DFT results

r²SCAN+rVV10 run on α-cristobalite SiO2(101) with 4.9 single silanols per nm², etch step (*O)3Si(OCH3) + HF(g) + H2O(g) → (*O)2SiF(OCH3) + *OH + H2O(g) (HF breaking the Si-O back bond, with H2O as the proton's relay), 1.63 nm² cell finished: length of the newly formed Si–F bond in the product = 1.59 Å, length of the newly formed O–H bond in the product = 0.96 Å
r²SCAN+rVV10 run on Si(100)-(2×1), with one H on each dimer atom, etch step (*O)(*Si)(*SiH)SiH + F2(g) → (*O)(*SiH)SiHF + *SiF (F2 breaking the Si-Si back bond; O inserted in one of its back bonds), 1.18 nm² cell finished: length of the new Si-F bond in the product (shorter of two) = 1.60 Å, length of the new Si-F bond in the product (longer of two) = 1.62 Å